Compound & System & Method & Remark & Result \\
\hline
α-cristobalite SiO2(101) with 4.9 single silanols per nm² & reaction O-H* + Al(acac)3 → O-Al(acac)2* + Hacac (first ligand exchange), 1.63 nm² cell & r2SCAN+rVV10 & - & highest occupied level of the slab (before the step, relative to vacuum) -8.31 eV; lowest unoccupied level of the slab (before the step, relative to vacuum) -1.60 eV; highest occupied level of the slab (after the step, with any gaseous product gone, relative to vacuum) -5.93 eV; lowest unoccupied level of the slab (after the step, with any gaseous product gone, relative to vacuum) -2.49 eV \\
monoclinic HfO2(001) hydroxylated to 7.6 bridging OH/nm² & reaction O-TaCl4* + H2O → O-TaCl3(OH)* + HCl (co-reactant's ligand exchange; following O-H* + TaCl5 → O-TaCl4* + HCl; the grafted Ta is bonded to two O of the surface), cell area 1.06 nm² & r2SCAN+rVV10 & - & highest occupied level of the slab (before the step, relative to vacuum) -7.82 eV; lowest unoccupied level of the slab (before the step, relative to vacuum) -4.25 eV \\
hydroxylated α-Al2O3(0001) surface bearing 15.3 bridging OH per nm² & reaction O-AlMeCl* + O → O-AlCl(CH2)* + OH (hydrogen abstraction by a radical; following O-H* + AlMe2Cl → O-AlMeCl* + CH4; the grafted Al is bonded to one O and two OH of the surface), cell area 1.37 nm² & r2SCAN+rVV10 & - & highest occupied level of the slab (before the step, relative to vacuum) -6.27 eV; lowest unoccupied level of the slab (before the step, relative to vacuum) -1.31 eV; change in the cell's outward dipole (at the transition state, from the surface before the step) -0.06 e Å \\
β-Si3N4(0001) terminated with 6.0 NH2 and 6.0 NH groups per nm² & reaction N-H* + N-Sn(NMe2)3* → (N)2Sn(NMe2)2* + HNMe2 (later ligand exchange; following N-H* + Sn(NMe2)4 → N-Sn(NMe2)3* + HNMe2; the grafted Sn is bonded to one NH of the surface), cell area 1.50 nm² & r2SCAN+rVV10 & may be largely strain & highest occupied level of the slab (after the step, with any gaseous product gone, relative to vacuum) -4.37 eV; lowest unoccupied level of the slab (after the step, with any gaseous product gone, relative to vacuum) -0.78 eV; change in the cell's outward dipole (after the step, with any gaseous product gone, from the surface before the step) -0.08 e Å \\
bare Si0.5Ge0.5(100), with buckled dimers (p(2×2)) & etch step COF2(g) → COF (on 1 Ge and 1 Si) + F (on 1 Si) (COF2 breaking its C-F bond), 1.22 nm² cell & r2SCAN+rVV10 & its k-points omit Γ, so the gap may be too wide; one random arrangement of the alloy & highest occupied level of the slab (before the step, relative to vacuum) -5.29 eV; lowest unoccupied level of the slab (before the step, relative to vacuum) -4.72 eV \\